{"compound": "amorphous oxide of Ga and Zn in the atomic ratio 2:1", "system": "Zn atom (bonded to 4 O; to 5 O without the defect; 2.87 Å from the defect) at an O vacancy holding one H (charge +1; as H on metal; the missing O was bonded to 2 Ga and 1 Zn; nearest metals Ga at 1.7 Å, Zn at 2.0 Å, Ga at 2.5 Å, Zn at 2.9 Å and Ga at 3.1 Å)", "method": "r2SCAN", "remark": "such values missed their lab check; a learned potential made the glass; includes a lasting rearrangement of the glass", "⁶⁷Zn NQCC (C_Q) [MHz]": 22.2, "asymmetry η_Q of the quadrupole coupling tensor": 0.61}
{"compound": "amorphous Al2O3 sandwiched between W(110) electrodes with 6.2 additional O atoms/nm²", "system": "O atom (bonded to 3 Al at 1.82 to 1.88 Å; 2.8 Å from the defect's centre; 3.3 Å into the amorphous Al2O3 from the electrode's outer plane) at interstitial O (1.3 Å outside the electrode's outer plane) in a stack", "method": "PBEsol ΔSCF on r2SCAN geometries", "remark": "atoms' shifts narrowly missed their lab check; one small model of the interface; the stack has a lower, rebuilt form", "O 1s core-level shift (CLS) referenced to the same atom in the defect-free cell [eV]": -0.17, "initial-state O 1s binding energy shift relative to the same atom in the defect-free structure [eV]": -0.27, "core-hole screening contribution to the O 1s shift with respect to the same atom in the absence of the defect [eV]": 0.10}
{"compound": "the reaction SiCl3OH* → SiCl2OH* + Cl* on Mo/Si-terminated tetragonal MoSi2(110)", "method": "optB88-vdW//rev-vdW-DF2", "remark": "the same calculation in rev-vdW-DF2 missed its lab check", "E_TS − E_IS, with the adsorbed reactant as initial state [eV]": 0.01, "apparent activation energy relative to the gas-phase reactant [eV]": -1.75}
{"compound": "GaP", "system": "Cl substitutional on P (Cl_P), net spin 1 μB at charge +1 and 0 μB at charge 0", "method": "HISS + one-dimensional multiphonon theory with HSE06 coupling", "remark": "one charge is never the lowest (negative U); one vibration describes it poorly; from an extrapolated curve; such values missed their lab check badly, and real capture can be far faster", "hole-capture cross section of the 0 charge state at 300 K, direct multiphonon process [cm²]": 5.2e-15}
{"compound": "the reaction RuOF4* + Zn* → RuOF3* + ZnF* on Ru(0001) precovered with 15.7 Zn per nm²", "system": "1.02 nm² cell", "method": "harmonic transition-state theory on r2SCAN+rVV10//rev-vdW-DF2", "remark": "the same calculation in rev-vdW-DF2 missed its lab check on clean surfaces' barriers; an adsorbed state may be short-lived; the path may rise further; the barrier may be too low, as DFT didn't follow the whole path; a lower minimum lies just before the saddle; only an estimate, as no saddle converged; may be too fast, as any rise to the separated fragments isn't counted", "200 °C forward rate constant per site at unit coverages, log10(k/s⁻¹)": 13.0, "300 °C forward rate constant per site at unit coverages, log10(k/s⁻¹)": 13.1, "400 °C forward rate constant per site at unit coverages, log10(k/s⁻¹)": 13.1}
{"compound": "OsAl", "space_group": "Pm-3m", "system": "Br interstitial (Br_i), under 1 bar each of HBr and H2, if no compound forms", "method": "RPBE on rescaled r2SCAN geometries", "remark": "not checked against measurements; the small cell strains the interstitial, raising its energy", "common logarithm of the equilibrium Br-to-host atom ratio in solid solution at 100 °C": -123.2, "common logarithm of the equilibrium Br-to-host atom ratio in solid solution at 400 °C": -70.7, "common logarithm of the equilibrium Br-to-host atom ratio in solid solution at 800 °C": -46.3}
{"compound": "rs-Al0.67Sc0.33N with 2.08 cation% Zn and 2.08 cation% Ti", "system": "stress-free, one quasi-random Al30Sc16TiZnN48 cell", "method": "r2SCAN+rVV10", "remark": "not checked against measurements", "lattice parameter a [angstrom]": 4.222}
{"compound": "amorphous In-Ga-Zn oxide (In:Ga:Zn = 3:2:1)", "system": "O atom (bonded to 2 Ga; 2.87 Å from the defect) at an O vacancy holding one H (charge -1; as H on metal; the missing O was bonded to 2 In, 1 Ga and 1 Zn; nearest metals Ga at 2.1 Å, In at 2.1 Å, Zn at 2.5 Å, In at 2.5 Å and In at 3.6 Å)", "method": "r2SCAN", "remark": "not checked against measurements; a learned potential made the glass; metals trap two of the electrons, and in HSE06 such forms are almost never as stable as charge +1; includes a lasting rearrangement of the glass; without the cell's charged background, about 0.2 eV higher per unit of positive charge; with the core hole its sign may differ", "O 1s binding energy shift without final-state effects, relative to the O average in the defect-free film [eV]": -0.20, "initial-state contribution to the O 1s binding energy shift, referenced to the same atom with no defect present [eV]": -0.19}
{"compound": "acid dissociation [Pt(C2HO4)(H2O)3]⁺(aq) ⇌ [Pt(C2O4)(H2O)2](aq) + H2O + H⁺(aq)", "system": "ligand, in any protonation state: oxalate", "method": "PBE0-D3(BJ)/SMD//B3LYP-D4 with no outer waters and a literature proton hydration energy", "remark": "the same calculation in ωB97M-V/SMD missed its lab check; the method's mean absolute error on like measurements is 4.1 log units", "pK_a at 25 °C": -6.4}
{"compound": "Al7BN8", "space_group": "Cm", "system": "Cr substitutional on Al (Cr_Al), an ordered alloy, on the 4b site with 4 N neighbours at a mean 1.90 Å", "method": "HSE06", "remark": "this method missed its lab check", "lowest stable net charge [e]": -2}
{"compound": "4-atom Zn nanocluster on a single-layer 1T-SnS2 nanosheet", "system": "unreacted with the surface", "method": "HSE06+D3(BJ)//r2SCAN+rVV10", "remark": "the same calculation in r2SCAN+rVV10 missed its lab check; the flat form isn't level", "total energy difference, heaped or upright configuration minus flat-lying configuration [eV]": 0.49}
{"compound": "GaN", "system": "Mg–Be complex (Mg_Ga–Be_i), charge +1, Cs symmetry, local vibrational mode: the 4th highest of 8, in a phonon gap", "method": "r2SCAN", "fraction of the mode's kinetic energy localized on the defect's Be atom": 0.25, "fraction of the mode's kinetic energy on one N atom 1.71 Å from the defect Be atom": 0.18, "kinetic energy fraction of the mode localized on a Mg neighbor at 2.26 Å from the defect Be": 0.15, "fraction of the mode's kinetic energy on one N atom 1.66 Å from the defect Be atom": 0.09, "fraction of the mode's kinetic energy on one N atom 1.67 Å from the defect Be atom": 0.07, "fractional contribution to the mode kinetic energy from a N atom in the neighbourhood of the defect": 0.06}